{"compound": "NbVO4", "space_group": "I41md", "method": "Meep, on r²SCAN+U with the gap of HSE06", "ER of the wire-grid polarizer (WGP) at 193 nm [dB]": 37.8, "wire-grid polarizer transmittance at 193 nm [%]": 25}